Simulation summary

r2SCAN meta-GGA predicts that GaAl2NP2 in Imm2 has a cell volume per atom of 17 A^3/atom.
DFT-LDA gives Cs4ZnP2 in R-3m, no. 166 a cell volume per atom of 39 A^3/atom.
HSE06 hybrid DFT gives BaAuIn in P-6m2, no. 187 a compression modulus of 38 GPa.
EAM (force field) predicts that ZrNiCuAl in P-6m2 (remark: without LO-TO splitting) has a maximum zone-center phonon frequency (no LO-TO splitting) of 303 1/cm.